formula  space group  case  functional  remark  orbital MR (B ⊥ I, Bλ = 100 T nm, three-axis average) [%]  orbital MR (B ⊥ I, Bλ = 1000 T nm, three-axis average) [%]  three-axis-averaged longitudinal orbital magnetoresistance at Bλ = 100 T·nm [%]  three-axis-averaged longitudinal orbital magnetoresistance at Bλ = 1000 T·nm [%]
B2 Ga1 Ir5 Mg2  P4/mbm, #127  geometry optimized at the r²SCAN level  r2SCAN + Boltzmann transport with a constant mean free path  not checked against measurements  3.9  84  2.1  41
Zr5Te4  I4/m  r2SCAN structure  r2SCAN + Boltzmann transport with a constant mean free path  not checked against measurements  2.3  64  1.2  32
L12 NbRu3  -  geometry optimized at the r²SCAN level  LAK + Boltzmann transport with a constant mean free path  not checked against measurements  0.81  20  0.40  6.4
alpha-ThSi2-type lanthanum digermanide  I4_1/amd, #141  geometry optimized at the r²SCAN level  HSE06 + Boltzmann transport with a constant mean free path  not checked against measurements  3.2  85  1.9  33
SrPb3  Pm-3m  r2SCAN structure  LAK + Boltzmann transport with a constant mean free path  not checked against measurements; the lattice has imaginary phonons at 295 K in one or more functionals  7.8  150  2.5  20
Cu1 Si1 Zr1  Pnma, #62  r2SCAN cell and atomic positions, with c > a > b  r2SCAN + Boltzmann transport with a constant mean free path  not checked against measurements  1.5  44  1.0  26
As1 Pd1 Sr1  P6_3/mmc, #194  geometry optimized at the r²SCAN level  r2SCAN + Boltzmann transport with a constant mean free path  not checked against measurements  0.39  23  0.099  2.0
D0a NbPt3  -  r²SCAN geometry, a < c < b setting  r2SCAN + Boltzmann transport with a constant mean free path  not checked against measurements  1.3  40  0.66  15
Li2PdH2  I4/mmm  r2SCAN structure  LAK + Boltzmann transport with a constant mean free path  not checked against measurements  0.90  46  1.2  57
B4 Ir4 La1  P4_2/n, #86  geometry optimized at the r²SCAN level  LAK + Boltzmann transport with a constant mean free path  not checked against measurements  2.1  52  1.1  28
6H-CaAlSi  P63/mmc  r2SCAN structure  r2SCAN + Boltzmann transport with a constant mean free path  not checked against measurements  1.6  58  0.36  8.3
As1 Pd3  I-4, #82  geometry optimized at the r²SCAN level  r2SCAN + Boltzmann transport with a constant mean free path  not checked against measurements  3.0  88  1.1  26
Ba1 Cd2 Pt1  Cmcm, #63  r²SCAN geometry, a < c < b setting  r2SCAN + Boltzmann transport with a constant mean free path  not checked against measurements  3.1  72  1.5  24
Ge3 Li1 Sr2  Pnnm, #58  r2SCAN cell and atomic positions, with b > a > c  r2SCAN + spin-orbit coupling + Boltzmann transport with a constant mean free path  not checked against measurements  3.7  130  0.86  9.2
Ni5Al3  Cmmm  r2SCAN structure, axes c < a < b  r2SCAN + Boltzmann transport with a constant mean free path  not checked against measurements  1.3  32  0.65  17
Ga3 Hf2  Fdd2, #43  r2SCAN cell and atomic positions, with b > a > c  PBEsol + Boltzmann transport with a constant mean free path  not checked against measurements  1.5  38  0.56  15
Ba1 Mg2  P6_3/mmc, #194  geometry optimized at the r²SCAN level  LAK + Boltzmann transport with a constant mean free path  not checked against measurements  2.8  74  1.1  16
CuAu-type NaBi  -  geometry optimized at the r²SCAN level  PBEsol + Boltzmann transport with a constant mean free path  not checked against measurements; without dispersion, so weakly bound layers or chains may lie too far apart; the lattice has imaginary phonons at 295 K in one or more functionals  1.3  31  0.35  6.5
Lu1 Na1 O8 Pd6  Pm-3, #200  geometry optimized at the r²SCAN level  PBEsol + Boltzmann transport with a constant mean free path  not checked against measurements; it has a gap, or nearly one, in some functional, so may be no metal  4.9  140  2.0  26
LiCu2P2  I4/mmm  r2SCAN structure  r2SCAN + Boltzmann transport with a constant mean free path  not checked against measurements  0.25  9.5  0.14  7.4
Ir1 Lu1 Si1  Pnma, #62  r2SCAN cell and atomic positions, with c > a > b  HSE06 + Boltzmann transport with a constant mean free path  not checked against measurements  0.98  45  0.39  9.2
Ba1 Tl4  C2/m, #12  relaxed using the r2SCAN functional, b the shortest axis and a the longest  r2SCAN + Boltzmann transport with a constant mean free path  not checked against measurements  5.5  120  2.8  42
As3 Mo2  C2/m, #12  relaxed using the r2SCAN functional, b the shortest axis and a the longest  r2SCAN + spin-orbit coupling + Boltzmann transport with a constant mean free path  not checked against measurements  2.2  73  1.0  26
Pt1 Sb1 Se1  P2_13, #198  geometry optimized at the r²SCAN level  LAK + Boltzmann transport with a constant mean free path  not checked against measurements  1.6  47  0.65  22
LaPdAs  P63/mmc  r2SCAN structure  r2SCAN + spin-orbit coupling + Boltzmann transport with a constant mean free path  not checked against measurements  2.1  140  0.052  0.98
B2 Cr1 Ta2  P4/mbm, #127  geometry optimized at the r²SCAN level  r2SCAN + spin-orbit coupling + Boltzmann transport with a constant mean free path  not checked against measurements  1.9  74  0.61  12
Au3 Lu1  Pmmn, #59  r²SCAN geometry, a < c < b setting  r2SCAN + spin-orbit coupling + Boltzmann transport with a constant mean free path  not checked against measurements  2.9  63  1.1  16
P4 Re3  C2/m, #12  relaxed using the r2SCAN functional, b the shortest axis and a the longest  r2SCAN + Boltzmann transport with a constant mean free path  not checked against measurements  1.2  31  0.81  22
scandium digermanide (ScGe2)  Cmcm, #63  r2SCAN cell and atomic positions, with b > a > c  PBEsol + Boltzmann transport with a constant mean free path  not checked against measurements  1.7  39  0.84  18
Pd2Sb  Cmc21  r2SCAN structure, axes a < c < b  r2SCAN + Boltzmann transport with a constant mean free path  not checked against measurements  2.7  89  1.1  20
hexagonal barium zirconium selenide  -  geometry optimized at the r²SCAN level  r2SCAN + spin-orbit coupling + Boltzmann transport with a constant mean free path  not checked against measurements; without dispersion, so weakly bound layers or chains may lie too far apart; its Fermi surface is small, so slight doping could change this greatly; it has a gap, or nearly one, in some functional, so may be no metal  7.5  270  0.18  1.6
1T-Nb2CS2  -  geometry optimized at the r²SCAN level  PBEsol + Boltzmann transport with a constant mean free path  not checked against measurements; without dispersion, so weakly bound layers or chains may lie too far apart  1.6  53  1.1  19